Crystal, Space group, Case, Theory, Remark, Hole mass (harmonic mean over directions) [m_e]
HZO, P2_1, +1.2% biaxial strain in the (010) plane, PBEsol, doubtful, 2.463